Y-doped antipolar orthorhombic Pbca HfO2 with 12.5% Y on the cation sites and 3.12% charge-compensating O vacancies on the O sites, in-plane lattice fixed to the polar phase's (111) plane at 0% biaxial strain, most stable orientation of this phase, one Hf28Y4O62 special quasirandom structure; DFT-r2SCAN (remark: not checked against measurements); pseudocubic short-axis length: 5.057 Å; intermediate pseudocubic lattice parameter: 5.129 Å; long-axis lattice parameter of the pseudocubic cell: 5.236 Å
H-covered Si(111), band of the bend of GeH bonded to three Si (4 modes per cell) at the reacting site before the step H* + H* → H2(g) (at two neighbouring top atoms (Ge-H and Ge-H)), 1.2 nm² cell; r2SCAN+rVV10; harmonic freq. (intensity-weighted avg.): 572 cm^-1; vibrational wavenumber in the harmonic approximation with hydrogen exchanged for deuterium: 409 cm^-1
gallium vacancy near the interface of Al2SiO5 with the (0001) surface of GaN, depth 3.5 Å in GaN, interface 1 = Ga-polar (0001) GaN meeting Al2SiO5, 4 N nearest neighbours; DFT-HSE06 (remark: one site in one model; this method missed its lab check); Fermi level position above the GaN VBM where the stable charge state changes between -2 and -3: 2.41 eV; trap level (-2/-3) below E_C of GaN: 0.80 eV; thermodynamic transition level ε(-2/-3) relative to the valence band maximum of amorphous Al2SiO5: 3.19 eV; (-2/-3) charge transition level below the CBM of amorphous Al2SiO5: 2.52 eV
bare Ag(111), ordered monolayer of the carboxylic acid C13H23F3O2 (R-COOH → RCOO* + ½ H2, R = 12,12,12-trifluorododecyl); optB88-vdW on rev-vdW-DF2 geometries (remark: this kind of calculation missed its lab check); grafting density giving the lowest per-molecule energy (of 3.47, 3.97 and 4.63): 3.97 molecules/nm²
hydrogen interstitial close to the amorphous HfO2/amorphous SiO2 interface, amorphous SiO2 layer, 3.4 Å away from interface 1, bonded to 1 oxygen when the charge is +1 and to 1 silicon when it is -1; DFT-HSE06 (remark: one site in one model); net magnetic moment (spin only) in charge state +1: 0.00 μB; nearest-neighbor distance of the H atom, to O, charge state +1: 0.964 Å; Q(H) from IAO analysis, charge state +1: 0.40 e
Al–F bond scission in AlF* to give Al* and F* on Al-terminated NiAl(100); optB88-vdW//rev-vdW-DF2 (remark: the same calculation in rev-vdW-DF2 missed its lab check); activation energy (E_a) relative to the adsorbed reactant state: 0.56 eV; transition-state level on the energy profile, with the gas-phase reactant as zero: -1.87 eV
rhombohedral Bi2Te3, lanthanum on the bismuth site (La_Bi); r2SCAN+rVV10; nearest-neighbour La–Te distance, charge state 0: 3.22 Å; lanthanum displacement from the lattice site in the 0 charge state: 0.08 Å
AlN, hafnium on the aluminum site next to a vacant nitrogen site (Hf_Al–Va_N), net magnetization 0 μB (q = +2), 1 μB (q = +1); HISS (remark: the pair isn't bound at some charges; such values missed their lab check); vertical PL energy, conduction band electron captured by the defect at q = +2: 2.51 eV; vertical photoionization energy for electron emission from charge state +1: 4.07 eV; vertical emission energy for radiative capture of a hole by the defect in charge state +1: 2.54 eV; vertical photoionization energy for hole emission from charge state +2: 4.11 eV
the reaction H2* → 2 H* on Ru(10-15) precovered with 1.2 cymene per nm², 1.69 nm² cell, cymene: p-cymene; rev-vdW-DF2; d_TS(H–H) of the breaking bond: 1.11 Å; magnitude of the TS imaginary frequency with the slab atoms held fixed: 606 cm^-1; net atomic Bader charges summed over the adsorbate in the transition state: -0.17 e; change in forward activation energy on including zero-point energy: -0.05 eV
gas-phase abstraction pathway from PtCl2(CO)2 + GeH3 to PtCl(CO)2 + GeH3Cl; PBE0-D3(BJ)//ωB97X-D3(BJ) (remark: the same calculation in ωB97M-V missed its lab check on transition metals' reaction enthalpies; strong spin-orbit coupling is left out); 298 K reaction enthalpy: -84.8 kJ/mol
the reaction SiH2I2* → SiH2I* + I* on Si-terminated tetragonal MoSi2(112) precovered with 8.1 Cl per nm², 1.24 nm² cell; RPBE//rev-vdW-DF2 (remark: the surface itself rearranges; the layer rearranges into a higher form than its reference, and a lower one may exist; the layer rearranges into a lower form than its reference; the layer has a lower arrangement that the search missed; may include a further rebuilding of the surface; the barrier may be too low, as DFT didn't follow the whole path); reverse activation barrier from the separately adsorbed products: 0.50 eV
RuTi (Pm-3m), carbon trapped by the titanium vacancy, C neighbouring 4 Ru and 1 Ti, vacancy creation included, C from CH4 precursor giving off H2, Ti removed to its elemental phase; RPBE on rescaled r2SCAN geometries (remark: not checked against measurements); E_sol (no ZPE): 5.91 eV; ZPE-corrected solution energy (ZPE from r2SCAN): 5.34 eV
adsorbed Fe monomer at a type-B step (triangular microfacet) on Au(111); RPBE; total-energy difference, adatom at the base of the step minus adatom on the terrace: -0.704 eV
an extra Ag atom in amorphous GeSe, charge +1, Fermi level at mid-gap, mean over cells' lowest sites; HSE06 on r2SCAN geometries (remark: not checked against measurements; a learned potential made the glass); solution energy (atomic Ag reference): -2.35 eV
wet chemical oxidation of the Si-Si bond in silicon (cluster model SiH2(SiH3)-SiH3) by aqueous HO2⁻, 1 extra explicit H2O, etchant concentration 1 mol/L, multi-step oxidative route; ωB97M-V/C-PCM//B3LYP-D4 (remark: this method missed its lab check; with so few waters the barrier may be far off); largest free energy barrier at 25 °C measured from the reactants or any preceding minimum: 26.1 kJ/mol; lg(k/s⁻¹) per bond from Eyring theory at 25 °C and c(etchant) = 1 mol/L: 8.2
Si3H8* → SiH3SiH2SiH2* + H* over Si-terminated TaSi2(10-12) in the presence of 7.9 CH3O per nm², 1.53 nm² surface supercell; rev-vdW-DF2 (remark: this method missed its lab check on clean surfaces' barriers; the surface itself rearranges; the layer rearranges into a lower form than its reference; an adsorbed state may be short-lived; it may split as it lands; the layer has a lower arrangement that the search missed; counts from the reactant's rearranged layer; the top may be too high, as its layer is in a higher form than the reactant's; the search may have missed a lower arrangement of the layer; may include a further rebuilding of the surface; getting through the layer probably has a higher barrier); activation energy (E_a) relative to the adsorbed reactant state: 1.16 eV
OH-terminated α-cristobalite SiO2(101) with 4.9 single Si-OH groups per nm², band of the O-H stretch of weakly hydrogen-bonded OH bonded to Si (one mode per cell) at the reacting site after the step O-H* + Ir(MeCp)(chd) → O-Ir(chd)* + MeCpH (chd = 1,3-cyclohexadiene), 1.6 nm² supercell; r2SCAN+rVV10 (remark: such values missed their lab check in r2SCAN+rVV10; the product may have lower forms); harmonic normal-mode frequency: 3791 cm^-1; vibrational wavenumber in the harmonic approximation with hydrogen exchanged for deuterium: 2761 cm^-1
polar orthorhombic (Pca21) HfO2 with La on 6.25% of the cation sites and V on 6.25% of the cation sites, stress-free, one quasi-random Hf28La2V2O64 cell, single domain, axis 1 the long one and 3 along the polarization as counted from fluorite; DFT (LDA) (remark: not checked against measurements; functionals disagree widely); effective d33,f of a film clamped by its substrate, along c: -5.50 pm/V
amorphous indium zinc oxide with an atomic In:Zn ratio of 1:3, O atom (of a hydroxyl; neighbours Zn at 1.94 Å (which has 4 O), In at 2.07 Å (6 O); H at 1.001 Å; 1.0 Å from the defect) at interstitial H (charge +1; as a hydroxyl; nearest metals Zn at 2.4 Å, Zn at 2.5 Å, In at 2.6 Å, In at 2.9 Å and Zn at 2.9 Å), spectrum broadened by 1 eV, photon energies calibrated using the experimental ZnO peak; r2SCAN with a full core hole (remark: not checked against measurements; a learned potential made the glass; includes a lasting rearrangement of the glass); O K-edge XANES peak height (absolute cross section, peak 1 of 2): 0.92 Mb; X-ray absorption cross-section σ at the 2nd of 2 O K-edge peaks: 1.23 Mb
H-terminated Si0.5Ge0.5(100)-(2×1) (one H per dimer atom), Cl atom (in Cl3In; bonded to In, and to Si of the surface) of reacted InCl3 (inserted into a surface Ge-Si bond), surface coverage 0.82 nm⁻²; r2SCAN ΔSCF on r2SCAN+rVV10 geometries (remark: not checked against measurements; one random arrangement of the alloy; other products may be lower); E_B(Cl 2p3/2) − E_B(Cl 2p3/2, Cl bonded to In in InCl3 gas): -1.56 eV; initial-state component of the Cl 2p3/2 binding energy shift with respect to Cl bound to In in gaseous InCl3: 0.34 eV; final-state component ΔE_final of the Cl 2p3/2 shift from Cl bonded to In in InCl3 gas: -1.90 eV
cubic O3Y2 (Ia-3), vanadium on the yttrium site, charge -1, spin 3/2, on the Y site with 6 O at a mean 2.28 Å, about S6 symmetry, nucleus: V with 6 O at 2.27 Å, part of the defect and with the most spin; r2SCAN on HSE06 geometries; atomic spin population (Voronoi partitioning): 2.731 electrons
Mo (210) surface (Im-3m), slab t = 15.5 Å, (1×1) relaxed, layer spacing at cut d = 0.70 Å, Mo site 1.24 Å below top atom; DFT-r2SCAN (remark: r2SCAN probably overstates the clean faces' magnetism); vertical shift from the bulk lattice site (positive towards the vacuum): -0.04 Å; displacement parallel to the surface from the ideal bulk site: 0.06 Å; Bader charge: -0.06 e; minimum Mo-Mo distance: 2.656 Å
the product complex of the gas-phase protolysis RuClF4 + HCl → RuCl2F3 + HF, quartet; ωB97M-V//ωB97X-D3(BJ) (remark: not checked against measurements); enthalpy change from the free reactants at 298 K: -80.3 kJ/mol
an N vacancy with added 2 H near the interface of Si3N4 on the polar faces of Al0.25Ga0.75N, 1.2 Å into the amorphous Si3N4 from interface 1, the metal face, (0001), of Al0.25Ga0.75N against Si3N4; DFT-r2SCAN (remark: one site in one model; one charge is only metastable; the glass itself may hold the carrier; the same calculation in HSE06 missed its lab check); Fermi level position above the Al0.25Ga0.75N VBM where the stable charge state changes between +2 and +1: 0.35 eV; Fermi level position above the Al0.25Ga0.75N VBM where the stable charge state changes between +1 and 0: 3.35 eV
bare Pt(111) slab, surface Pt atom (bonded to 9 Pt, and to O of the adsorbate; 0.1 Å above the adsorbate-free surface's top heavy atom) beside the adsorbed product of the step AlMe2(OiPr) → AlMe(OiPr)* + Me*, surface coverage 0.94 nm⁻²; r2SCAN ΔSCF on r2SCAN+rVV10 geometries (remark: its lab check passed, but had no case like this; the program warned about the relaxation's electronic state; the product may have lower forms); binding energy of the Pt 4f7/2 photoemission line (zero at the Fermi level, calibrated using one measured line): 71.10 eV; E_B(Pt 4f7/2) − E_B(substrate Pt 4f7/2): 0.04 eV; Pt 4f7/2 BE shift from the substrate line (initial-state part only): 0.04 eV; Pt 4f7/2 final-state shift vs. the substrate line: 0.00 eV
amorphous indium zinc oxide with an atomic In:Zn ratio of 1:5, nearest metal to an H on metal at an O vacancy holding one H (charge +1); r2SCAN ΔSCF (remark: not checked against measurements; a learned potential made the glass; some sites include a lasting rearrangement of the glass); Zn 2p binding energy shift scatter (1σ, 18 sites where the selected atom is Zn): 0.18 eV
F/a-HfO2 at 6.7 F atoms nm⁻², W atom (bonded to 6 F, and to O of the surface) of intact adsorbed WF6, surface coverage 0.84 nm⁻²; r2SCAN on r2SCAN+rVV10 geometries (remark: one small patch, and a learned potential made the glass; the surface is metastable, as it has a lower form; a bond of the surface opens; less sure, as electrons probably drifted into a level that the hole pulls down); Bader charge of W with the core hole (hole charge included): 3.12 e; number of electrons gained by the adsorbate on core-hole formation from Bader analysis, which overestimates the charge transfer: 0.55
intermediate local minimum on the potential energy surface of the gas-phase protolysis MoO(NH2)2Cl2 + NH3 → MoO(NH2)3Cl + HCl, total spin 0, its only reacting bonds being the reactant-side H-N and the product-side Mo-N; ωB97M-V//ωB97X-D3(BJ) (remark: not checked against measurements); enthalpy change from the free reactants at 298 K: 2.1 kJ/mol
pristine InP(110), Si atom (in Cl3Si; bonded to 3 Cl, and to P of the surface) of reacted SiCl4 (split into Cl3Si (on P) and Cl (on In)), surface coverage 0.68 nm⁻²; r2SCAN ΔSCF on r2SCAN+rVV10 geometries (remark: not checked against measurements; other products may be lower); Si 2p3/2 CLS relative to Si coordinated to 4 Cl in an isolated SiCl4 molecule: -2.29 eV; Si 2p3/2 initial-state shift vs. Si bound to 4 Cl in SiCl4(g): -0.23 eV; final-state contribution to the Si 2p3/2 core-level shift relative to Si bonded to 4 Cl in gas-phase SiCl4: -2.06 eV
an interstitial N2 molecule in amorphous In-Ga-Zn oxide (In:Ga:Zn = 3:1:1), mean over sites beside voids; HSE06 + transition-state theory with r2SCAN prefactors (remark: a learned potential made the glass; not checked against measurements; a lower hop is often missed; one hop doesn't show how mobile it is); log10 of the lowest-barrier hop rate per second for N2 migration, charge 0, at 100 °C: -18.0; log10 of the lowest-barrier hop rate per second for N2 migration, charge 0, at 250 °C: -9.4; log10 of the lowest-barrier hop rate per second for N2 migration, charge 0, at 400 °C: -4.6
decomposition of surface-bound N2O to surface-bound N2 and O on Rh(111) with 3.0 coadsorbed CH2CHCH2 per nm², 1.01 nm² surface supercell; optB88-vdW//rev-vdW-DF2 (remark: the same calculation in rev-vdW-DF2 missed its lab check on clean surfaces' barriers; no saddle was found on the path; the top lies below the separated reactants or products); E_a along the proposed path (from the adsorbed reactant): -0.01 eV; peak energy of the proposed pathway relative to the adsorbed products at infinite separation: 2.35 eV; barrier along the proposed path, relative to the gas-phase reactant: -0.81 eV; E_top − E_top(clean surface) for the proposed reaction path, both vs. gas phase: -0.34 eV
amorphous In-Ga-Zn oxide (In:Ga:Zn = 1:2:1), O atom (bonded to 2 Ga and 1 Zn; to 2 Ga and 2 Zn without the defect; 2.73 Å from the defect) at an O vacancy holding two H (charge +2; as one H on metal and a hydroxyl; the missing O was bonded to 2 Ga and 1 Zn; nearest metals Ga at 1.6 Å, Zn at 2.7 Å, Ga at 2.8 Å, Ga at 2.8 Å and Ga at 3.1 Å); HSE06 on r2SCAN geometries (remark: such values missed their lab check; a learned potential made the glass); ¹⁷O NMR quadrupolar coupling parameter C_Q: 3.96 MHz